DFT results

Compound	Symmetry	Case	Method	Remark	Top optical phonon [cm⁻¹]
TiAg2BeS4	I-42m, tetragonal	-3% [100] uniaxial strain, lateral dimensions fixed	DFT-PBEsol	without LO-TO splitting	508
GaAuNi2	P4/mmm, tetragonal	+2.4% isotropic strain within the (001) plane	DFT-HSE06	without LO-TO splitting	233
Al4ZrY	F-43m, cubic	-	DFT (LDA)	without LO-TO splitting	443
Na2Li2BaP2	R-3m	-	WC	without LO-TO splitting	372